| formula | symmetry | theory | result |
|---|---|---|---|
| CsNaTe | No. 129 | strained cells' stresses (r2SCAN+rVV10) | P-wave modulus (AMSET input) 27 GPa |
| hexagonal indium manganite | No. 185 | HSE06 hybrid DFT | phonon mean free path at 50% cumulative lattice thermal conductivity at 300 K (BTE, HSE06) 31.0 nm; 4-phonon scattering normalised by total scattering for heat-transporting modes at 300 K (phonon Boltzmann equation, HSE06 hybrid DFT) 11.9 % |